[r2SCAN meta-GGA] alpha-aluminium oxide (space group #167), substitutional Au impurity at the Al site (Au(Al)), q = +2 (remark: such values missed their lab check, which had only other elements): initial-state Al 2p binding-energy shift from the perfect crystal (one atom 2.8 Å from the defect's centre) = 1.28 eV, initial-state Al 2p binding-energy shift from the perfect crystal (mean over 3 atoms 2.9 Å from the defect's centre) = 0.89 eV, initial-state Al 2p binding-energy shift from the perfect crystal (mean over 2 atoms 3.3 Å from the defect's centre) = 0.69 eV